DFT (r2SCAN) gives Mn3MoN4 (Pnma) a net moment of 0.00 μB per atom.
r2SCAN+rVV10 gives AgCuPO4 (P21/c) a net moment of 0.00 μB per atom.
hybrid DFT (HSE06) predicts that Mg3(BO3)(CO3)(OH) (P21) has a net moment of 0.00 μB per atom.
DFT (r2SCAN) predicts that Cu2AuGe (No. 194) has a net moment of 0.00 μB per atom.
DFT (r2SCAN) gives Co2Hf2NbN5 (No. 10) a net moment of 0.00 μB per atom.
DFT (r2SCAN) predicts that Fe9Si (No. 88) has a net moment of 2.28 μB per atom.
r2SCAN+rVV10 predicts that AgCu2AsO4 (No. 2) has a net moment of 0.01 μB per atom.
DFT (r2SCAN) predicts that Fe4Ge3 (No. 166) has a net moment of 0.00 μB per atom.
r2SCAN+U gives Ni2WO6 (P2/c) (remark: the magnetic order is undecided) a net moment of 0.11 μB per atom.
DFT (r2SCAN) predicts that YV5Co3 (No. 47) has a net moment of 0.11 μB per atom.
r2SCAN+rVV10 predicts that KTl2Fe3O6 (No. 4) has a net moment of 0.00 μB per atom.
r2SCAN+rVV10 predicts that ScC3N5 (No. 174) has a net moment of 0.00 μB per atom.
DFT (r2SCAN) predicts that Ba2V3CrAs4 (No. 132) (remark: the magnetic order is undecided) has a net moment of 0.00 μB per atom.
r2SCAN+rVV10 gives BiAuSc2O6 (I4/mcm) a net moment of 0.00 μB per atom.
r2SCAN+rVV10 gives GeSbSe (No. 164) a net moment of 0.00 μB per atom.
r2SCAN+U predicts that Mn3In3F11 (No. 1) (remark: the magnetic order is undecided) has a net moment of 0.29 μB per atom.
DFT (r2SCAN) predicts that Mo4B (No. 123) has a net moment of 0.00 μB per atom.
hybrid DFT (HSE06) gives PbOs2O6 (P4/mmm) a net moment of 0.00 μB per atom.
DFT (r2SCAN) predicts that FeAs3 (No. 204) has a net moment of 0.00 μB per atom.
DFT (r2SCAN) gives Zr9B10N4 (No. 187) a net moment of 0.00 μB per atom.
DFT (r2SCAN) predicts that orthorhombic lanthanum indate (No. 62) has a net moment of 0.00 μB per atom.
DFT (r2SCAN) gives Pd6Sn2Ge (No. 62) a net moment of 0.00 μB per atom.
DFT (r2SCAN) predicts that Sc2Ga3N5 (Pmn21) has a net moment of 0.00 μB per atom.
DFT (r2SCAN) predicts that Pt3AlO2 (No. 164) (remark: the magnetic order is undecided) has a net moment of 0.03 μB per atom.
r2SCAN+rVV10 gives Ag2AlIO6 (No. 146) a net moment of 0.00 μB per atom.
rev-vdW-DF2 gives Cd3Sb2S (No. 187) a net moment of 0.00 μB per atom.
r2SCAN+rVV10 predicts that Mg9N2Te6 (No. 217) has a net moment of 0.00 μB per atom.
DFT (r2SCAN) predicts that bonattite (CuSO4·3H2O) (remark: the magnetic order is undecided) has a net moment of 0.07 μB per atom.
r2SCAN+rVV10 predicts that SnW2Se6 (No. 166) has a net moment of 0.00 μB per atom.
DFT (r2SCAN) gives Al2C (No. 164) a net moment of 0.00 μB per atom.
r2SCAN+rVV10 predicts that Si3BP5 (No. 81) has a net moment of 0.00 μB per atom.
r2SCAN+rVV10 predicts that Sc3TiPd4Sb4 (No. 215) (remark: the magnetic order is undecided) has a net moment of 0.00 μB per atom.